RaF2 in Fm-3m; HSE06; lattice constant a 6.400 Å; density ρ 6.689 g/cm3; average nearest-neighbor distance 2.771 Å; mean Ra–neighbor distance (8 nearest neighbors) 2.771 Å; vs expt.: a = 6.37 Å (fluorite type), density 6.7 g/cm³ (cubic, 298 K)